{"formula": "η-carbide Nb3Cr3C", "case": "Ti substitutional on Nb, 1 in 12", "xc": "v2-sregTM", "remark": "doubtful: the average over energy may be far from the value at the Fermi level itself, and can even change the other way", "density of states within about 0.4 eV of the Fermi level [states/eV per atom]": 0.757}
{"formula": "MgIr2O6", "sg": "#136", "xc": "r2SCAN", "density of states within about 0.4 eV of the Fermi level [states/eV per atom]": 0.482}
{"formula": "Ba5InAl5", "sg": "#187", "case": "Sn substitutional on Al (4-fold site), 1 in 15", "xc": "HSE06", "density of states within about 0.4 eV of the Fermi level [states/eV per atom]": 0.523}
{"formula": "Hf2Ge", "sg": "#140", "xc": "SOGGA", "density of states within about 0.4 eV of the Fermi level [states/eV per atom]": 0.438}
{"formula": "Co2Pt2Cu3", "sg": "R3m", "case": "Ni substituting for Pt (next to 3 Co, 3 Cu and 6 Pt), 25% Ni", "xc": "GAM", "density of states within about 0.4 eV of the Fermi level [states/eV per atom]": 0.936, "spin polarisation near the Fermi level [%]": -64.02, "net spin moment of the cell [μB]": 8.298, "largest spin moment on one atom [μB]": 1.984}
{"formula": "Rb2Sc2Bi2Se", "sg": "I4/mmm", "case": "neutral O interstitial, 35-atom cell", "xc": "MS-B86bl", "density of states within about 0.4 eV of the Fermi level [states/eV per atom]": 0.200}
{"formula": "A15 Nb3Te", "case": "Mg substitutional on Nb, 1 in 24", "xc": "HSE06", "density of states within about 0.4 eV of the Fermi level [states/eV per atom]": 0.427}
{"formula": "GaSiTe4", "sg": "#82", "case": "Ge substitutional on Ga, 1 in 8", "xc": "LDA", "density of states within about 0.4 eV of the Fermi level [states/eV per atom]": 0.605}